Calculated properties

According to DFT-r2SCAN, a Zn atom (bonded to 4 O; 3.58 Å from the defect) at an O vacancy (charge +2; the missing O was bonded to 2 In, 1 Ga and 1 Zn; nearest metals Ga at 2.2 Å, Zn at 2.4 Å, In at 2.4 Å, In at 3.0 Å and Zn at 3.4 Å) in a-InGaZnO$_{4}$ (remark: such values missed their lab check; a learned potential made the glass) has a ⁶⁷Zn C_Q of -19.3 MHz and an electric-field-gradient (EFG) asymmetry η of 0.70. At the DFT-r2SCAN level, a Zn atom (bonded to 4 O; 3.73 Å from the defect) at interstitial H (charge +1; as a hydroxyl; nearest metals In at 2.6 Å, In at 2.8 Å, Ga at 2.8 Å, In at 2.9 Å and Ga at 3.1 Å) in amorphous In-Ga-Zn oxide (In:Ga:Zn = 2:1:1) (remark: such values missed their lab check; a learned potential made the glass) shows a ⁶⁷Zn C_Q of -13.9 MHz and an electric-field-gradient (EFG) asymmetry η of 0.83.